Calculated properties

At the optB88-vdW//rev-vdW-DF2 level, Ru(EtCp)2 adsorbed on Ru(10-11) (remark: the same calculation in rev-vdW-DF2 missed its lab check) shows an adsorption energy (negative if bound) of -1.61 eV and a formation energy (against Ru(s), CH4(g) and H2(g)) of 12.50 eV.
At the ωB97M-V//r2SCAN+rVV10 level, SiMe3Cl adsorbed on bare hexagonal La2O3(0001) (0.83 intact molecules per nm²) (remark: not checked against measurements; at best metastable, as a reacted form is lower in r2SCAN+rVV10) shows an adsorption energy (negative if bound) of -0.63 eV.
According to r2SCAN+rVV10//rev-vdW-DF2, CH3CH2OH adsorbed on W(110) (remark: the same calculation in rev-vdW-DF2 missed its lab check) has an adsorption energy (negative if bound) of -1.13 eV and a formation energy (against CH4(g), H2O(g) and H2(g)) of 0.71 eV.
According to ωB97M-V//r2SCAN+rVV10, tricarbonyl(1,3-cyclohexadiene)ruthenium adsorbed on amorphous HfO2 with 6.7 OH per nm² (0.84 intact molecules per nm²) (remark: not checked against measurements; one small patch, and a learned potential made the glass) has an adsorption energy (negative if bound) of -1.13 eV.